DFT results

Ba<sub>4</sub>Ag<sub>2</sub>SiSe (P4/mmm, #123) by DFT (r2SCAN) -> calculated E<sub>gap</sub> 0.00 eV
AlAgLi2As2 (I-42d), interstitial H atom (H_i) by r²SCAN+rVV10, against HSE06's band edges -> donor ionization energy 0.83 eV, acceptor CTL w.r.t. VBM 0.84 eV, depth ΔE of the deepest defect level from the closer of E<sub>c</sub> and E<sub>v</sub> 0.83 eV, formation energy of interstitial H⁺ with the Fermi level at the valence band maximum 1.17 eV
SrHfSiO<sub>5</sub> (C2/c, #15) by HSE06, of the electrons alone, at long wavelengths -> n<sub>max</sub> − n<sub>min</sub> 0.064, refr. index 1.786
Rb<sub>8</sub>H<sub>3</sub>O (R-3m, #166) by r²SCAN+rVV10 -> interlayer slip barrier per unit area 0.19 meV/Å^2, interlayer sliding barrier (at the harder gap if there are two) 0.19 meV/Å^2